r²SCAN + SOC + Boltzmann transport with a constant mean free path predicts that Na5 Sn2 in R-3m, #166 (r2SCAN-relaxed structure) (remark: not checked against measurements) has an orbital MR (B ⊥ I, Bλ = 100 T nm, three-axis average) of 0.46 %, an orbital MR (B ⊥ I, Bλ = 1000 T nm, three-axis average) of 24 %, an orbital Δρ_∥/ρ_0 averaged over three axes at Bℓ = 100 T·nm of 0.27 % and an orbital Δρ_∥/ρ_0 averaged over three axes at Bℓ = 1000 T·nm of 14 %.
PBEsol + Boltzmann transport with a constant mean free path gives PdSn4 in Ccce (r2SCAN structure, axes c < a < b) (remark: not checked against measurements) an orbital MR (B ⊥ I, Bλ = 100 T nm, three-axis average) of 6.2 %, an orbital MR (B ⊥ I, Bλ = 1000 T nm, three-axis average) of 140 %, an orbital Δρ_∥/ρ_0 averaged over three axes at Bℓ = 100 T·nm of 2.6 % and an orbital Δρ_∥/ρ_0 averaged over three axes at Bℓ = 1000 T·nm of 33 %.
HSE06 + Boltzmann transport with a constant mean free path predicts that Au3 In1 in Pmmn, #59 (geometry optimized at the r²SCAN level, axis convention a < c < b) (remark: not checked against measurements) has an orbital MR (B ⊥ I, Bλ = 100 T nm, three-axis average) of 3.0 %, an orbital MR (B ⊥ I, Bλ = 1000 T nm, three-axis average) of 51 %, an orbital Δρ_∥/ρ_0 averaged over three axes at Bℓ = 100 T·nm of 1.4 % and an orbital Δρ_∥/ρ_0 averaged over three axes at Bℓ = 1000 T·nm of 22 %.
HSE06 + Boltzmann transport with a constant mean free path gives Pb3 Zr5 in P63/mcm, #193 (r2SCAN-relaxed structure) (remark: not checked against measurements) an orbital MR (B ⊥ I, Bλ = 100 T nm, three-axis average) of 1.9 %, an orbital MR (B ⊥ I, Bλ = 1000 T nm, three-axis average) of 55 %, an orbital Δρ_∥/ρ_0 averaged over three axes at Bℓ = 100 T·nm of 0.90 % and an orbital Δρ_∥/ρ_0 averaged over three axes at Bℓ = 1000 T·nm of 19 %.
PBEsol + Boltzmann transport with a constant mean free path predicts that Si1 Ta2 V3 in P63/mmc, #194 (r2SCAN-relaxed structure) (remark: not checked against measurements) has an orbital MR (B ⊥ I, Bλ = 100 T nm, three-axis average) of 3.0 %, an orbital MR (B ⊥ I, Bλ = 1000 T nm, three-axis average) of 57 %, an orbital Δρ_∥/ρ_0 averaged over three axes at Bℓ = 100 T·nm of 1.1 % and an orbital Δρ_∥/ρ_0 averaged over three axes at Bℓ = 1000 T·nm of 19 %.
HSE06 + Boltzmann transport with a constant mean free path gives L21 YAu2In (r2SCAN-relaxed structure) (remark: not checked against measurements) an orbital MR (B ⊥ I, Bλ = 100 T nm, three-axis average) of 1.5 %, an orbital MR (B ⊥ I, Bλ = 1000 T nm, three-axis average) of 47 %, an orbital Δρ_∥/ρ_0 averaged over three axes at Bℓ = 100 T·nm of 1.0 % and an orbital Δρ_∥/ρ_0 averaged over three axes at Bℓ = 1000 T·nm of 16 %.
r²SCAN + SOC + Boltzmann transport with a constant mean free path predicts that P3 Pd1 in Im-3, #204 (r2SCAN-relaxed structure) (remark: not checked against measurements) has an orbital MR (B ⊥ I, Bλ = 100 T nm, three-axis average) of 3.3 %, an orbital MR (B ⊥ I, Bλ = 1000 T nm, three-axis average) of 72 %, an orbital Δρ_∥/ρ_0 averaged over three axes at Bℓ = 100 T·nm of 1.8 % and an orbital Δρ_∥/ρ_0 averaged over three axes at Bℓ = 1000 T·nm of 30 %.
LAK + Boltzmann transport with a constant mean free path predicts that In2 Ni1 Y1 in Cmcm, #63 (geometry optimized at the r²SCAN level, axis convention a < c < b) (remark: not checked against measurements) has an orbital MR (B ⊥ I, Bλ = 100 T nm, three-axis average) of 1.4 %, an orbital MR (B ⊥ I, Bλ = 1000 T nm, three-axis average) of 27 %, an orbital Δρ_∥/ρ_0 averaged over three axes at Bℓ = 100 T·nm of 0.38 % and an orbital Δρ_∥/ρ_0 averaged over three axes at Bℓ = 1000 T·nm of 8.1 %.
HSE06 + Boltzmann transport with a constant mean free path gives B3 Ni1 W3 in Cmcm, #63 (r²SCAN geometry, a < b < c setting) (remark: not checked against measurements) an orbital MR (B ⊥ I, Bλ = 100 T nm, three-axis average) of 1.3 %, an orbital MR (B ⊥ I, Bλ = 1000 T nm, three-axis average) of 35 %, an orbital Δρ_∥/ρ_0 averaged over three axes at Bℓ = 100 T·nm of 0.53 % and an orbital Δρ_∥/ρ_0 averaged over three axes at Bℓ = 1000 T·nm of 13 %.
r²SCAN + SOC + Boltzmann transport with a constant mean free path predicts that Lu3Ni6Si2 in Im-3m (r2SCAN structure) (remark: not checked against measurements) has an orbital MR (B ⊥ I, Bλ = 100 T nm, three-axis average) of 4.4 %, an orbital MR (B ⊥ I, Bλ = 1000 T nm, three-axis average) of 130 %, an orbital Δρ_∥/ρ_0 averaged over three axes at Bℓ = 100 T·nm of 1.0 % and an orbital Δρ_∥/ρ_0 averaged over three axes at Bℓ = 1000 T·nm of 11 %.
PBEsol + Boltzmann transport with a constant mean free path predicts that Cd1 La4 Ru1 in F-43m, #216 (r2SCAN-relaxed structure) (remark: not checked against measurements) has an orbital MR (B ⊥ I, Bλ = 100 T nm, three-axis average) of 6.4 %, an orbital MR (B ⊥ I, Bλ = 1000 T nm, three-axis average) of 140 %, an orbital Δρ_∥/ρ_0 averaged over three axes at Bℓ = 100 T·nm of 3.4 % and an orbital Δρ_∥/ρ_0 averaged over three axes at Bℓ = 1000 T·nm of 37 %.
HSE06 + Boltzmann transport with a constant mean free path gives Ga1 Rh1 Y1 in Pnma, #62 (structure optimized with r2SCAN, axes chosen so that c > a > b) (remark: not checked against measurements) an orbital MR (B ⊥ I, Bλ = 100 T nm, three-axis average) of 3.1 %, an orbital MR (B ⊥ I, Bλ = 1000 T nm, three-axis average) of 59 %, an orbital Δρ_∥/ρ_0 averaged over three axes at Bℓ = 100 T·nm of 1.7 % and an orbital Δρ_∥/ρ_0 averaged over three axes at Bℓ = 1000 T·nm of 29 %.
r²SCAN + SOC + Boltzmann transport with a constant mean free path gives Ir1 Mg3 in P63/mmc, #194 (r2SCAN-relaxed structure) (remark: not checked against measurements) an orbital MR (B ⊥ I, Bλ = 100 T nm, three-axis average) of 1.9 %, an orbital MR (B ⊥ I, Bλ = 1000 T nm, three-axis average) of 41 %, an orbital Δρ_∥/ρ_0 averaged over three axes at Bℓ = 100 T·nm of 0.59 % and an orbital Δρ_∥/ρ_0 averaged over three axes at Bℓ = 1000 T·nm of 11 %.
r²SCAN + Boltzmann transport with a constant mean free path gives B1 Ni6 Si2 in P-62m, #189 (r2SCAN-relaxed structure) (remark: not checked against measurements) an orbital MR (B ⊥ I, Bλ = 100 T nm, three-axis average) of 1.1 %, an orbital MR (B ⊥ I, Bλ = 1000 T nm, three-axis average) of 34 %, an orbital Δρ_∥/ρ_0 averaged over three axes at Bℓ = 100 T·nm of 0.44 % and an orbital Δρ_∥/ρ_0 averaged over three axes at Bℓ = 1000 T·nm of 12 %.
LAK + Boltzmann transport with a constant mean free path predicts that Ga4 Lu1 Ni1 in Cmcm, #63 (geometry optimized at the r²SCAN level, axis convention a < c < b) (remark: not checked against measurements) has an orbital MR (B ⊥ I, Bλ = 100 T nm, three-axis average) of 2.5 %, an orbital MR (B ⊥ I, Bλ = 1000 T nm, three-axis average) of 53 %, an orbital Δρ_∥/ρ_0 averaged over three axes at Bℓ = 100 T·nm of 1.5 % and an orbital Δρ_∥/ρ_0 averaged over three axes at Bℓ = 1000 T·nm of 24 %.
r²SCAN + SOC + Boltzmann transport with a constant mean free path gives La2 Sn1 Zn5 in Cmcm, #63 (geometry optimized at the r²SCAN level, axis convention a < c < b) (remark: not checked against measurements) an orbital MR (B ⊥ I, Bλ = 100 T nm, three-axis average) of 3.7 %, an orbital MR (B ⊥ I, Bλ = 1000 T nm, three-axis average) of 84 %, an orbital Δρ_∥/ρ_0 averaged over three axes at Bℓ = 100 T·nm of 1.5 % and an orbital Δρ_∥/ρ_0 averaged over three axes at Bℓ = 1000 T·nm of 30 %.
LAK + Boltzmann transport with a constant mean free path gives Pt2In3 in P-3m1 (r2SCAN structure) (remark: not checked against measurements) an orbital MR (B ⊥ I, Bλ = 100 T nm, three-axis average) of 0.87 %, an orbital MR (B ⊥ I, Bλ = 1000 T nm, three-axis average) of 24 %, an orbital Δρ_∥/ρ_0 averaged over three axes at Bℓ = 100 T·nm of 0.41 % and an orbital Δρ_∥/ρ_0 averaged over three axes at Bℓ = 1000 T·nm of 9.5 %.
HSE06 + Boltzmann transport with a constant mean free path predicts that Al3 C5 Hf3 in P63/mmc, #194 (r2SCAN-relaxed structure) (remark: not checked against measurements) has an orbital MR (B ⊥ I, Bλ = 100 T nm, three-axis average) of 0.75 %, an orbital MR (B ⊥ I, Bλ = 1000 T nm, three-axis average) of 45 %, an orbital Δρ_∥/ρ_0 averaged over three axes at Bℓ = 100 T·nm of 0.014 % and an orbital Δρ_∥/ρ_0 averaged over three axes at Bℓ = 1000 T·nm of 0.50 %.
r²SCAN + SOC + Boltzmann transport with a constant mean free path gives YRhGe in Pnma (r2SCAN structure, axes b < a < c) (remark: not checked against measurements) an orbital MR (B ⊥ I, Bλ = 100 T nm, three-axis average) of 1.2 %, an orbital MR (B ⊥ I, Bλ = 1000 T nm, three-axis average) of 28 %, an orbital Δρ_∥/ρ_0 averaged over three axes at Bℓ = 100 T·nm of 0.32 % and an orbital Δρ_∥/ρ_0 averaged over three axes at Bℓ = 1000 T·nm of 8.6 %.
PBEsol + Boltzmann transport with a constant mean free path predicts that Ir2 Si1 in Pnma, #62 (structure optimized with r2SCAN, axes chosen so that c > a > b) (remark: not checked against measurements) has an orbital MR (B ⊥ I, Bλ = 100 T nm, three-axis average) of 1.7 %, an orbital MR (B ⊥ I, Bλ = 1000 T nm, three-axis average) of 43 %, an orbital Δρ_∥/ρ_0 averaged over three axes at Bℓ = 100 T·nm of 0.92 % and an orbital Δρ_∥/ρ_0 averaged over three axes at Bℓ = 1000 T·nm of 21 %.
r²SCAN + SOC + Boltzmann transport with a constant mean free path predicts that Ca1 Pd1 Sn2 in Cmcm, #63 (geometry optimized at the r²SCAN level, axis convention a < c < b) (remark: not checked against measurements) has an orbital MR (B ⊥ I, Bλ = 100 T nm, three-axis average) of 1.7 %, an orbital MR (B ⊥ I, Bλ = 1000 T nm, three-axis average) of 36 %, an orbital Δρ_∥/ρ_0 averaged over three axes at Bℓ = 100 T·nm of 0.58 % and an orbital Δρ_∥/ρ_0 averaged over three axes at Bℓ = 1000 T·nm of 14 %.
HSE06 + Boltzmann transport with a constant mean free path gives Pt5Ga3 in Cmmm (r2SCAN structure, axes c < a < b) (remark: not checked against measurements; the lattice has imaginary phonons at 295 K in one or more functionals) an orbital MR (B ⊥ I, Bλ = 100 T nm, three-axis average) of 1.1 %, an orbital MR (B ⊥ I, Bλ = 1000 T nm, three-axis average) of 31 %, an orbital Δρ_∥/ρ_0 averaged over three axes at Bℓ = 100 T·nm of 0.69 % and an orbital Δρ_∥/ρ_0 averaged over three axes at Bℓ = 1000 T·nm of 20 %.
r²SCAN + Boltzmann transport with a constant mean free path predicts that Cu1 Se2 in Pa-3, #205 (r2SCAN-relaxed structure) (remark: not checked against measurements) has an orbital MR (B ⊥ I, Bλ = 100 T nm, three-axis average) of 0.81 %, an orbital MR (B ⊥ I, Bλ = 1000 T nm, three-axis average) of 25 %, an orbital Δρ_∥/ρ_0 averaged over three axes at Bℓ = 100 T·nm of 0.36 % and an orbital Δρ_∥/ρ_0 averaged over three axes at Bℓ = 1000 T·nm of 5.7 %.
r²SCAN + SOC + Boltzmann transport with a constant mean free path predicts that Ba1 Cd1 Ge1 in P63/mmc, #194 (r2SCAN-relaxed structure) (remark: not checked against measurements; its Fermi surface is small, so slight doping could change this greatly) has an orbital MR (B ⊥ I, Bλ = 100 T nm, three-axis average) of 2.8 %, an orbital MR (B ⊥ I, Bλ = 1000 T nm, three-axis average) of 160 %, an orbital Δρ_∥/ρ_0 averaged over three axes at Bℓ = 100 T·nm of 0.15 % and an orbital Δρ_∥/ρ_0 averaged over three axes at Bℓ = 1000 T·nm of 2.6 %.
r²SCAN + SOC + Boltzmann transport with a constant mean free path predicts that Ge4 La3 Li4 in Immm, #71 (r²SCAN geometry, a < b < c setting) (remark: not checked against measurements) has an orbital MR (B ⊥ I, Bλ = 100 T nm, three-axis average) of 2.5 %, an orbital MR (B ⊥ I, Bλ = 1000 T nm, three-axis average) of 58 %, an orbital Δρ_∥/ρ_0 averaged over three axes at Bℓ = 100 T·nm of 0.86 % and an orbital Δρ_∥/ρ_0 averaged over three axes at Bℓ = 1000 T·nm of 16 %.
HSE06 + Boltzmann transport with a constant mean free path predicts that Lu1 Ru2 Si2 in I4/mmm, #139 (r2SCAN-relaxed structure) (remark: not checked against measurements) has an orbital MR (B ⊥ I, Bλ = 100 T nm, three-axis average) of 0.37 %, an orbital MR (B ⊥ I, Bλ = 1000 T nm, three-axis average) of 15 %, an orbital Δρ_∥/ρ_0 averaged over three axes at Bℓ = 100 T·nm of 0.16 % and an orbital Δρ_∥/ρ_0 averaged over three axes at Bℓ = 1000 T·nm of 7.6 %.
r²SCAN + SOC + Boltzmann transport with a constant mean free path gives Ir2 La3 in R-3, #148 (r2SCAN-relaxed structure) (remark: not checked against measurements; the structure isn't fully relaxed) an orbital MR (B ⊥ I, Bλ = 100 T nm, three-axis average) of 4.7 %, an orbital MR (B ⊥ I, Bλ = 1000 T nm, three-axis average) of 110 %, an orbital Δρ_∥/ρ_0 averaged over three axes at Bℓ = 100 T·nm of 2.6 % and an orbital Δρ_∥/ρ_0 averaged over three axes at Bℓ = 1000 T·nm of 52 %.
r²SCAN + SOC + Boltzmann transport with a constant mean free path gives ZrCoP in Pnma (r2SCAN structure, axes b < a < c) (remark: not checked against measurements) an orbital MR (B ⊥ I, Bλ = 100 T nm, three-axis average) of 4.1 %, an orbital MR (B ⊥ I, Bλ = 1000 T nm, three-axis average) of 140 %, an orbital Δρ_∥/ρ_0 averaged over three axes at Bℓ = 100 T·nm of 0.64 % and an orbital Δρ_∥/ρ_0 averaged over three axes at Bℓ = 1000 T·nm of 9.6 %.
PBEsol + Boltzmann transport with a constant mean free path predicts that B33 HfNi in Cmcm (r2SCAN structure, axes a < c < b) (remark: not checked against measurements) has an orbital MR (B ⊥ I, Bλ = 100 T nm, three-axis average) of 0.99 %, an orbital MR (B ⊥ I, Bλ = 1000 T nm, three-axis average) of 34 %, an orbital Δρ_∥/ρ_0 averaged over three axes at Bℓ = 100 T·nm of 0.57 % and an orbital Δρ_∥/ρ_0 averaged over three axes at Bℓ = 1000 T·nm of 17 %.
HSE06 + Boltzmann transport with a constant mean free path gives Ag1 Cu4 Zr1 in F-43m, #216 (r2SCAN-relaxed structure) (remark: not checked against measurements) an orbital MR (B ⊥ I, Bλ = 100 T nm, three-axis average) of 0.76 %, an orbital MR (B ⊥ I, Bλ = 1000 T nm, three-axis average) of 27 %, an orbital Δρ_∥/ρ_0 averaged over three axes at Bℓ = 100 T·nm of 0.54 % and an orbital Δρ_∥/ρ_0 averaged over three axes at Bℓ = 1000 T·nm of 14 %.
r²SCAN + Boltzmann transport with a constant mean free path predicts that AuGa in Pnma (r2SCAN structure, axes b < a < c) (remark: not checked against measurements) has an orbital MR (B ⊥ I, Bλ = 100 T nm, three-axis average) of 1.9 %, an orbital MR (B ⊥ I, Bλ = 1000 T nm, three-axis average) of 44 %, an orbital Δρ_∥/ρ_0 averaged over three axes at Bℓ = 100 T·nm of 0.85 % and an orbital Δρ_∥/ρ_0 averaged over three axes at Bℓ = 1000 T·nm of 16 %.
r²SCAN + SOC + Boltzmann transport with a constant mean free path predicts that Nb3 S4 in P63/m, #176 (r2SCAN-relaxed structure) (remark: not checked against measurements) has an orbital MR (B ⊥ I, Bλ = 100 T nm, three-axis average) of 1.8 %, an orbital MR (B ⊥ I, Bλ = 1000 T nm, three-axis average) of 68 %, an orbital Δρ_∥/ρ_0 averaged over three axes at Bℓ = 100 T·nm of 0.96 % and an orbital Δρ_∥/ρ_0 averaged over three axes at Bℓ = 1000 T·nm of 27 %.